First-principles data

## In,Nb-codoped polar orthorhombic ZrO2 (Pca2₁) with 3.12% In and 3.12% Nb on the cation sites, zero external stress, random alloy modelled by one Zr30InNbO64 SQS
r2SCAN+rVV10 results
average effective coordination number of In: 6.6
average bond length l_av of In: 2.201 Å
average effective coordination number of Zr: 6.7
average bond length l_av of Zr: 2.146 Å
average effective coordination number of Nb: 6.4
average bond length l_av of Nb: 2.043 Å